| Crystal | Symmetry | System | Method | Remark | Result |
|---|---|---|---|---|---|
| F-43m phase of ZnSe with Al-for-Zn substitution at 6.25% of the Zn positions (doping level 1.4×10²¹ cm⁻³) | - | periodic neutral impurities, r2SCAN lattice of the undoped host, spin-orbit coupling neglected | r²SCAN | not checked against measurements | number of free electrons per dopant 1 |
| interstitial H in amorphous In-Ga-Zn oxide (In:Ga:Zn = 1:3:2) | - | mean over 3 sites with 1 In + 1 Zn around the hydroxyl's O | HSE06 | a learned potential made the glass; not checked against measurements | lowest single-hop barrier (charge +1, the proton moves to another O) 0.83 eV |
| gas-phase proton-transfer reaction MoI₄ + H₂O₂ → Mo(OOH)I₃ + HI | - | - | ωB97M-V//ωB97X-D3(BJ) | - | Eckart tunneling factor at the highest transition state (100 °C) 1.5; Eckart tunneling factor at the highest transition state (200 °C) 1.3; Eckart tunneling factor at the highest transition state (300 °C) 1.2; Eckart tunneling factor at the highest transition state (400 °C) 1.2 |
| amorphous In-Ga-Zn-O (In:Ga:Zn = 4:1:1) | - | H atom (neighbours Zn at 1.75 Å (which has 3 O), In at 1.84 Å (5 O); nearest O at 2.51 and 2.82 Å) at interstitial H (charge -1; as H on metal; nearest metals Zn at 1.8 Å, In at 1.8 Å, Zn at 3.2 Å, Ga at 3.4 Å and Ga at 3.7 Å) | LAK on r²SCAN geometries | such values missed their lab check, which had only other elements; a learned potential made the glass; usually not the lowest form at this charge; includes a lasting rearrangement of the glass | quadrupole coupling C_Q of ²H 0.067 MHz; field-gradient asymmetry η 0.19 |
| GeS₂ in the amorphous state | - | reaction S-S + CH3OH → S-OCH3 + H-S of one molecule with one S-S bond, one selected 2.06 Å bond with a low TS, the attacked S bonded to 1 S and 1 Ge, the leaving S bonded to 1 S and 1 Ge at 93° to the bond | r²SCAN+rVV10 | barely checked against measurements; a learned potential made the glass; other bonds change too; probably about 0.2 eV too low, to judge by coupled cluster on molecules; the highest of 2 saddles; a higher saddle may lie on the way | transition-state energy (relative to the free gas and the empty glass) 2.11 eV; activation barrier (from the molecule's lowest state beside the bond) 2.34 eV |
| β-gallium sesquioxide | - | Ti substituting for Ga adjacent to an O vacancy, Ga site with 6 O neighbours at a mean 2.00 Å and O site with 3 Ga neighbours at a mean 1.87 Å, magnetic moment 0 μ_B at q = +1 and 1 μ_B at q = 0 | DD-r²SCAN | the pair isn't bound at some charges; such values missed their lab check | relaxation energy (charge +1, from the geometry of charge 0) 1.13 eV; Huang Rhys factor (charge +1, from the geometry of charge 0) 24; effective phonon energy (charge +1, along the +1/0 configuration coordinate) 41 meV; relaxation energy (charge 0, from the geometry of charge +1) 1.24 eV; Huang Rhys factor (charge 0, from the geometry of charge +1) 27; effective phonon energy (charge 0, along the +1/0 configuration coordinate) 41 meV |
| Al (aluminium) | Fm3̄m | interstitial O paired with Ti substituting for Al, supercell of 108 sites, pair distance 4.33 Å, 1 shared host neighbour, O with 4 neighbouring Al | RPBE on rescaled r²SCAN geometries | not checked against measurements; the interaction reaches far, so further shells and periodic images may matter | binding energy (positive if they attract) 0.082 eV |
| solid Mo(C6H8N)3 (C6H8N has SMILES Cc1ccc(C)[n-]1) | - | molecular crystal, space group P21/c, 8 formula units per primitive cell | rev-vdW-DF2 | - | density 1.499 g/cm³; lattice constant along the unique axis 12.882 Å |